Task: estimate the PBEsol result for tetragonal CaTiO3 (space group I4/mcm) (+1.5% uniaxial strain along [110], other dimensions held).
Answer: min. optical phonon freq. at Γ (imag. as negative) -131.4 cm-1

Task: estimate the MACE-MPA-0+D3(BJ) (machine-learned potential) result for C$_{3}$H$_{3}$IN$_{2}$O$_{3}$ (space group P2$_{1}$/m) (at 3 gigapascals).
Answer: min. optical phonon freq. at Γ (imag. as negative) 57.16 cm-1

Task: estimate the MACE-MPA-0 (machine-learned potential) result for La$_{2}$Ni$_{2}$Au$_{3}$ (space group C2/m).
Answer: min. optical phonon freq. at Γ (imag. as negative) 59.15 cm-1

Q: What does PBEsol give for ScMnAu2 (space group P4/mmm) (remark: not the ground state)?
A: The min. optical phonon freq. at Γ (imag. as negative) is 39.77 cm-1.

Task: estimate the PET-OMat-S (machine-learned potential) result for Cs$_{2}$Au$_{2}$HfSe$_{4}$ (space group C222).
Answer: min. optical phonon freq. at Γ (imag. as negative) 25.01 cm-1

Task: estimate the PBEsol result for Y$_{2}$PdMn$_{3}$Al$_{4}$ (space group P$\bar{4}$m2).
Answer: min. optical phonon freq. at Γ (imag. as negative) 81.60 cm-1

Task: estimate the WC result for CaF2-type nickel disilicide (-1.5% (001) biaxial strain).
Answer: min. optical phonon freq. at Γ (imag. as negative) 314.8 cm-1

Task: estimate the PET-OMat-S (machine-learned potential) result for LaPtCuIn$_{2}$ (space group P4/nmm).
Answer: min. optical phonon freq. at Γ (imag. as negative) -40.57 cm-1

Task: estimate the PBEsol result for BaCuZnGe2 (space group I-4m2).
Answer: min. optical phonon freq. at Γ (imag. as negative) 43.80 cm-1

Q: What does MACE-MPA-0 (machine-learned potential) give for NbPt7 (space group Fm-3m)?
A: The min. optical phonon freq. at Γ (imag. as negative) is 60.26 cm-1.

Task: estimate the r2SCAN+D3(BJ) result for C18H8N4O2 (space group C2/m) (at 4 GPa).
Answer: min. optical phonon freq. at Γ (imag. as negative) 70.45 cm-1

Task: estimate the PBEsol result for Li$_{4}$NCl (space group R$\bar{3}$m).
Answer: min. optical phonon freq. at Γ (imag. as negative) 137.9 cm-1, mean high-frequency relative permittivity 4.110 and mean long-wavelength refractive index 2.027

Q: What does r2SCAN+D3(BJ) give for C6H16ClN (space group P31c) (at 1.5 GPa)?
A: The min. optical phonon freq. at Γ (imag. as negative) is 42.76 cm-1.

Task: estimate the PBEsol result for VMnIrNi (space group Pmmm) (remark: doubtful).
Answer: min. optical phonon freq. at Γ (imag. as negative) 152.8 cm-1

Q: What does HSE06 give for TiPd$_{4}$Ge$_{3}$ (space group I4/mmm)?
A: The min. optical phonon freq. at Γ (imag. as negative) is -31.26 cm-1.

Q: What does PBEsol give for GaAlPAs (space group Pmm2)?
A: The min. optical phonon freq. at Γ (imag. as negative) is 93.99 cm-1, the mean high-frequency relative permittivity is 10.39 and the mean long-wavelength refractive index is 3.223.